Within r²SCAN, a Co4NiCu2(11-20) slab [R3m, no. 160] (4.9 Å film) (remark: doubtful) is found to have a spin polarisation of the electronic states near the Fermi level of -51.48 %. As_Sb (site 1 of 3) in BiSb3S6 [P21/m, no. 11] (8.33% As) was studied in r²SCAN+SOC, where its calculated maximum gap around the Fermi energy equals 0.999 eV and its calculated ε(lowest unoccupied) − ε(highest occupied) equals 0.999 eV. Within r²SCAN+D3(BJ)-ATM, Sn substituting for Ga (site 3 of 7) in InGa7Te3Se5 [P3m1] (1 in 21) (remark: doubtful) is found to have a total magnetization of the cell of 0.309 μ_B and a highest spin magnetic moment among all atomic sites of 0.055 μ_B. Within HSE06, a Ca2Pd6Sb3(10-10) slab [P-62m, no. 189] (13.2 Å film) is found to have a calculated E_g of 0.00 eV.